Simulation summary

Calculations on the (10-12) surface of Zr2MnFe3 [P63/mmc] with r2SCAN meta-GGA yield a surface energy σ of 2.35 J/m^2.